Computed values

ScInN2 [P4/mmm], neutral Sc vacancy, 32-atom cell; PBE0; theoretical widest gap near the Fermi level: 1.254 eV; theoretical gap between filled and empty levels: 0.000 eV; net spin moment of the cell: 1 μB; largest spin moment on one atom: 0.170 μB
CsO3Cl [P21/m], Se substituting for Cl, 12.5% Se; PBE0@PBE; theoretical widest gap near the Fermi level: 4.904 eV; theoretical gap between filled and empty levels: 2.998 eV; net spin moment of the cell: 1 μB; largest spin moment on one atom: 0.145 μB
AlBAs2 [I212121], neutral arsenic-site vacancy (site 3 of 3), 32 atoms per supercell; mBJ; theoretical widest gap near the Fermi level: 0.796 eV; theoretical gap between filled and empty levels: 0.000 eV
SiGe2N4 [P21/m], neutral nitrogen-site vacancy (site 3 of 4), 28 atoms per supercell; DFT (PBE); theoretical widest gap near the Fermi level: 0.713 eV; theoretical gap between filled and empty levels: 0.000 eV
GeSiN2O [P21], B substituting for Si, 1 in 6; DFT (PBEsol); theoretical widest gap near the Fermi level: 3.469 eV; theoretical gap between filled and empty levels: 0.087 eV
In3GaTe2Se2 [P3m1]; hybrid DFT (HSE06) (remark: doubtful: the step to a band edge, which was taken from another method's bands, may not hold here); theoretical widest gap near the Fermi level: 0.551 eV; theoretical gap between filled and empty levels: 0.551 eV
MgGeP2 [I-42d], neutral Ge vacancy, 32-atom cell; HSE06@PBE; theoretical widest gap near the Fermi level: 1.470 eV; theoretical gap between filled and empty levels: 1.470 eV [experiment: undoped MgGeP2 (sphalerite, F-43m): band gap = 2.0 eV]
SiGe [I-4m2], neutral silicon-site vacancy (next to 2 Ge and 2 Si), 30 atoms per supercell; SCAN; theoretical widest gap near the Fermi level: 0.219 eV; theoretical gap between filled and empty levels: 0.000 eV [experiment: Si0.5Ge0.5 (alloy, amorphous): optical gap = 1.45 eV (film, hydrogenated a-Si,Ge:H, about 50 at.% Ge, glow discharge, Tauc plot)]
Mg2ZnCl6, S substituting for Cl (next to 1 Mg and 2 Zn) in a sheet, 1 in 18; HSE06@PBE; theoretical widest gap near the Fermi level: 3.608 eV; theoretical gap between filled and empty levels: 1.875 eV; net spin moment of the cell: 1 μB; largest spin moment on one atom: 0.399 μB
4H-ZnS [P63mc], neutral sulfur-site vacancy (site 2 of 2), biaxially strained by -1.5% in the (0001) plane, cell of 32 atoms; HSE06@PBE; theoretical widest gap near the Fermi level: 2.514 eV; theoretical gap between filled and empty levels: 2.514 eV [experiment: undoped ZnS (4H, P63mc): band gap = 3.85 eV]
In2AlGaN4 [Pm]; HSE06@PBE; theoretical widest gap near the Fermi level: 2.133 eV; theoretical gap between filled and empty levels: 2.133 eV
In2Al3Sb5 [Cm], indium-site gallium (site 1 of 2), substitution level 1/6; HSE06@PBE; theoretical widest gap near the Fermi level: 0.961 eV; theoretical gap between filled and empty levels: 0.961 eV